DFT results

Compound  System  Method  Remark  Stable charge state q for all Fermi levels in the 4H-SiC gap [e]
C on Si's site near the interface of nitrided SiO2 on the polar faces of 4H-SiC  5.8 Å into the 4H-SiC from interface 1, the Si face, (0001), of 4H-SiC against nitrided SiO2, at a site bonded to 4 C  HSE06  one site in one model; shallow levels aren't counted  0.00